Calculated properties

Crystal, Case, Method, Remark, "Electron affinity (from the bulk band edge, mean of both faces) [eV]"
vacuum-separated Hf₀.₅Zr₀.₅O₂ (010) slab containing 6 cation planes and constructed from the non-centrosymmetric orthorhombic structure (space group Pca2_1), "spontaneous polarization along c, Hf/Zr/Hf/Zr plane sequence, top and bottom surfaces each with 3 H₂O added per 27 Å²", HSE06 on r²SCAN+rVV10 geometries, not checked against measurements; some molecules are loosely bound and turn easily; sensitive to the arrangement of H; the k-mesh can miss a band edge, 1.42